Computed values

## Si in Fd-3m, [100] tensile test at a constant confining pressure of 8 GPa, other stresses relaxed, stress and strain measured from the hydrostatically compressed state
r²SCAN results
remark: not checked against measurements; approximate; only a few wavevectors were tested
Cauchy stress at the first lattice instability (elastic type): 31.7 GPa
tensile engineering strain at first instability: 20.4 %

## Ga-doped rutile TiO2 with 2 Ga replacing Ti and 1 O vacancy per 8 formula units, (110) layer lattice-matched by strain to SnO2, lowest in energy of the arrangements tried, space group P1, parent rutile cell axes with a ≤ b, single domain under constant strain at 0 K
LDA results
remark: the same calculation in r2SCAN+rVV10 missed its lab check; for one orientation of the dopants; the cell is polar, so this may be a frozen ferroelectric's response; r2SCAN+rVV10 missed a lab check of how strain shifts anatase's soft mode; undoped rutile TiO2 comes out much too soft
P_ind normal to the film (E = 1 MV/cm, softer sense): 2.78 μC/cm2
out-of-plane energy storage density at 1 MV/cm (softer polarity): 1.39 J/cm³

## monoclinic ZrO2, interstitial F atom paired with an interstitial H atom, charge -1, spin 1/2, about C1 symmetry, nucleus: O with 4 Zr at 2.15 to 2.28 Å, 2.17 Å from the atom with the most spin
DD-PBE0 on HSE06 geometries results
remark: this charge is never the stable one
¹⁷O A_iso: 0.81 MHz
anisotropic ¹⁷O hyperfine coupling constant b (A∥ = a + 2b): -6.14 MHz
¹⁷O nuclear quadrupole coupling e²Qq/h: 0.34 MHz
net spin within the atom's Voronoi cell: 0.068 electrons

## Sc/Ta co-substituted anatase TiO2 with 4 Sc and 4 Ta on the Ti sublattice per 8 f.u., most stable ordering identified (P2/c), optimized at zero stress
GGA-PBEsol results
remark: not checked against measurements
lowest optical phonon frequency ω(Γ) for the 24-atom cell with no LO-TO correction: 46 cm⁻¹
max. optical phonon freq. at Γ (24-atom cell, no NAC): 826 cm⁻¹